Simulation summary

Calculations on orthorhombic AgCsCl2(001) (8.7 Å film) with PET-OMat-S (machine-learned potential) yield a surface energy of 0.11 J/m2.

Calculations on WTi(100) (Cmmm) (7.9 Å film) with EAM (force field) yield a surface energy of 2.25 J/m2.

With PW91, we obtain for W4Ti(001) (C2/m) (8.2 Å film) a surface energy of 3.85 J/m2.

With EAM (force field), we obtain for Ag3Au(0001) (P63/mmc) (9.4 Å film) a surface energy of 0.94 J/m2.